orthorhombic Y-Pd compound Y₂Pd₃ [Immm] by r²SCAN → real permittivity ε′ at 633 nm -0.27, imaginary dielectric function ε2(633 nm) 12
tetragonal europium cobalt silicide EuCo₂Si₂ [I4/mmm] by r²SCAN → reflectance at a wavelength of 450 nm 41 %, reflectance at a wavelength of 550 nm 39 %, reflectance at a wavelength of 633 nm 46 %, reflectance at a wavelength of 650 nm 46 %
TiNb2Ir3 [Cmmm] by r²SCAN → interband ε2 at 3 eV 28, interband ε2 at 5 eV 15
SrScF5 [Immm] by HSE06 → calculated energy gap 9.01 eV